Task: estimate the RPBE result for diffusion of the Ti vacancy along the Σ13 (510)[001] symmetric tilt grain boundary in rock-salt TiN (remark: not checked against measurements).
Answer: segregation energy referenced to the identical defect in bulk TiN (negative values favor segregation) -0.52 eV